According to HSE06, Mg2CdSe3 (space group Cc) has a calculated band gap of 2.91 eV.

According to GLLB-SC, ScBiSb2Se2Te4 (space group Pm) has a calculated band gap of 1.10 eV.

At the PBEsol level, BaCrF6 (space group R-3m) (-0.5% biaxial strain in the (0001) plane) shows a calculated band gap of 0.00 eV.

According to PBEsol, Sr8IrRu3 (space group Pm-3m) has a calculated band gap of 0.00 eV.

At the LDA level, ZrAuIn (space group F-43m) shows a calculated band gap of 0.48 eV.

According to PBEsol+D3, Ga3AlPAs3 (space group Pmm2) has a calculated band gap of 1.07 eV.

At the PBEsol level, NbPdGe (space group P63mc) (on the lattice of HfPdGe) shows a calculated band gap of 0.00 eV.

At the HSE06 level, CaBeF4 (space group I41/a) (+3.6% shear strain between [110] and [001]) shows a calculated band gap of 10.34 eV.

At the LDA level, FrCsAt2 (space group P4/mmm) (+0.8% biaxial strain in the (001) plane) shows a calculated band gap of 2.35 eV.

At the AM05 level, ScMnNi4 (space group F-43m) shows a calculated band gap of 0.00 eV.

At the HSE06 level, CdMgSTe (space group Pmm2) (-1.5% biaxial strain in the (100) plane) shows a calculated band gap of 1.81 eV.

According to DD-r2SCANH, K2CuAuO4 (space group Amm2) has a calculated band gap of 3.75 eV.